Sb(Sn) (12-fold site) in ZrTi6Sn4 (C2/m) (substituted fraction x = 1/12) was studied in HSE06, where its density of states within about 0.4 eV of the Fermi energy equals 0.696 states/eV per atom.
Within r2SCAN, Ti4Al7Ge (C2) (middle pair) is found to have a density of states within about 0.4 eV of the Fermi energy of 0.463 states/eV per atom and an E(pair) − E(isolated defects) of 0.088 eV.
Bi(V) in V3Ni (Pm-3n) (substituted fraction x = 1/24) was studied in PBEsol, where its density of states within about 0.4 eV of the Fermi energy equals 1.248 states/eV per atom.
VCr4Al (F-43m) was studied in HSE06, where its density of states within about 0.4 eV of the Fermi energy equals 0.330 states/eV per atom.
Within PBEsol, neutral F(i) in MgNi2O4 (C2/m) (28 atoms/cell) is found to have a density of states within about 0.4 eV of the Fermi energy of 0.369 states/eV per atom, a spin polarization around the Fermi energy of 32.22 %, a total magnetization of the cell of 6.898 μ_B and a maximum local spin moment of 0.805 μ_B.
Ti(Ta) (site 1 of 2) in Ta4AlB10 (P6/mmm) (x_Ti = 6.25%) was studied in PBEsol, where its density of states within about 0.4 eV of the Fermi energy equals 0.250 states/eV per atom.
Ba4BiP (P4/mmm) was studied in HSE06, where its density of states within about 0.4 eV of the Fermi energy equals 0.488 states/eV per atom.
S(C) (next to 4 Si) in ordered Ge0.5Si2.5C (P3m1) (substituted fraction x = 1/8) was studied in LDA (remark: doubtful: the cell, or its vacuum, may be too small for this result), where its density of states within about 0.4 eV of the Fermi energy equals 0.152 states/eV per atom.
Within LDA, Zr4InGe (P4/mcc) is found to have a density of states within about 0.4 eV of the Fermi energy of 0.909 states/eV per atom.
Mg(Nb) (12-fold site) in Nb3B2 (P4/mbm) (substituted fraction x = 1/18) was studied in HSE06, where its density of states within about 0.4 eV of the Fermi energy equals 0.260 states/eV per atom.
Within SOGGA, Co(Ni) (site 3 of 7) in Pt3Ni7 (Pmm2) (substituted fraction x = 1/28) is found to have a density of states within about 0.4 eV of the Fermi energy of 1.491 states/eV per atom, a spin polarization around the Fermi energy of -48.69 %, a total magnetization of the cell of 22.11 μ_B and a maximum local spin moment of 1.849 μ_B.
Within r2SCAN, neutral V(Zn) (9-fold site) in Ni2Zn3Sn2 (P63/mmc) (42 atoms/cell) is found to have a density of states within about 0.4 eV of the Fermi energy of 0.310 states/eV per atom.
Al4HfZr2C6 (R-3m) was studied in HSEsol, where its density of states within about 0.4 eV of the Fermi energy equals 0.118 states/eV per atom.
Within LDA, Bi(Sn) in Mn3Sn (P63/mmc) (substituted fraction x = 1/6) is found to have a density of states within about 0.4 eV of the Fermi energy of 1.191 states/eV per atom, a spin polarization around the Fermi energy of 19.27 %, a total magnetization of the cell of 31.8 μ_B and a maximum local spin moment of 1.896 μ_B.
BaRhPtIn2 (P4/nmm) was studied in HSE06, where its density of states within about 0.4 eV of the Fermi energy equals 0.385 states/eV per atom.
FeRhS4 (P21/c) was studied in HSE06, where its density of states within about 0.4 eV of the Fermi energy equals 0.514 states/eV per atom.
Within PBEsol, Al substituting for Sn (6-fold site) in PdNiAu2Sn4 (P2/m) (1 in 16) is found to have a density of states within about 0.4 eV of the Fermi energy of 0.416 states/eV per atom.
Within HISS, neutral V(Zr) (8-fold site) in Zr5Sn3C (P63/mcm) (36 atoms/cell) (remark: doubtful: the average over energy may be far from the value at the Fermi level itself, and can even change the other way) is found to have a density of states within about 0.4 eV of the Fermi energy of 0.412 states/eV per atom.
ordered BaGa1.5Al0.5 (Fmmm) was studied in PBEsol, where its density of states within about 0.4 eV of the Fermi energy equals 0.665 states/eV per atom.
Neutral Pd(Ge) (next to 2 Ge, 1 Mo and 5 Pd) in MoPd2Ge3 (Pmc21) (24 atoms/cell) was studied in r2SCAN+SOC, where its density of states within about 0.4 eV of the Fermi energy equals 0.378 states/eV per atom.
Within PBEsol, Sb(Sn) (4-fold site) in Pt2AgSn4 (R-3m) (substituted fraction x = 1/16) is found to have a density of states within about 0.4 eV of the Fermi energy of 0.360 states/eV per atom.
Co substituting for Ge in L12 Ni3Ge (Pm-3m) (1 in 8) was studied in r2SCAN+rVV10, where its density of states within about 0.4 eV of the Fermi energy equals 0.678 states/eV per atom, its spin polarization around the Fermi energy equals -41.23 %, its total magnetization of the cell equals 6.934 μ_B and its maximum local spin moment equals 2.291 μ_B.
Within r2SCAN, neutral Mg(i) in Mg14GaSn (Amm2) (32 atoms/cell) is found to have a density of states within about 0.4 eV of the Fermi energy of 0.372 states/eV per atom.
Zn(Si) (5-fold site) in NpIr2Si2 (P4/nmm) (x_Zn = 25%) was studied in MS1 (remark: not the ground state), where its density of states within about 0.4 eV of the Fermi energy equals 1.022 states/eV per atom, its spin polarization around the Fermi energy equals 48.80 %, its total magnetization of the cell equals 6.759 μ_B and its maximum local spin moment equals 3.452 μ_B.
Within AM05, Ni(Au) in Mg4La2PdAu (Amm2) (substituted fraction x = 1/4) is found to have a density of states within about 0.4 eV of the Fermi energy of 0.618 states/eV per atom.
Neutral V(Au) in LaAuGa5 (P4/mmm) (28 atoms/cell) was studied in PBEsol, where its density of states within about 0.4 eV of the Fermi energy equals 0.435 states/eV per atom.
Within MS-B86bl, Zr3Ta2Ge3 (P63/mcm) is found to have a density of states within about 0.4 eV of the Fermi energy of 0.568 states/eV per atom.
Within PBEsol, ordered MgHf0.25Zr0.75RhGa (P-43m) is found to have a density of states within about 0.4 eV of the Fermi energy of 0.436 states/eV per atom and an E_mix (ref. MgHfRhGa and MgZrRhGa, both F-43m) of -0.447 meV atom⁻¹.
Within PBEsol, Nb4PtRh11 (I4/mmm) (remark: doubtful: the average over energy may be far from the value at the Fermi level itself, and can even change the other way) is found to have a density of states within about 0.4 eV of the Fermi energy of 0.598 states/eV per atom.
Mn(Fe) in FePd2Au (P4/mmm) (substituted fraction x = 1/8) was studied in MS-B86bl, where its density of states within about 0.4 eV of the Fermi energy equals 0.608 states/eV per atom, its spin polarization around the Fermi energy equals -50.26 %, its total magnetization of the cell equals 31.22 μ_B and its maximum local spin moment equals 3.921 μ_B.
Within r2SCAN+SOC, neutral In(i) in La14InSn (P4/mmm) (32 atoms/cell) is found to have a density of states within about 0.4 eV of the Fermi energy of 1.269 states/eV per atom.
Within r2SCAN+SOC, Ti(V) in V6WSi (Pm-3) (substituted fraction x = 1/24) is found to have a density of states within about 0.4 eV of the Fermi energy of 0.910 states/eV per atom.